1. Li2Cr2O7 (C2): r²SCAN+rVV10 heat of formation -1.98 eV atom⁻¹
2. silver hexafluorosilicate (Fm-3m): hybrid DFT (HSE06) volume 13.4 Å³ per atom
3. CrBS<sub>3</sub> (R-3): DFT-PBE heat of formation -0.54 eV atom⁻¹
4. ReMgH<sub>8</sub> (C2/m): DFT-PBEsol crystallographic density D<sub>x</sub> 4.28 g/cm^3
5. CoVB<sub>2</sub> (Amm2), treated as non-magnetic: DFT (r2SCAN) shear modulus G 177 GPa, Young modulus 442 GPa
6. Co<sub>2</sub>ThSi<sub>2</sub> (I4/mmm): DFT (r2SCAN) heat of formation -0.74 eV atom⁻¹
7. HgMoHf<sub>2</sub> (Fm-3m), treated as non-magnetic: DFT (r2SCAN) bulk elastic modulus 153 GPa
8. Cs2P4S11 (C2): r²SCAN+rVV10 crystallographic density D<sub>x</sub> 2.75 g/cm^3, cohesive energy (E<sub>coh</sub>) 3.50 eV atom⁻¹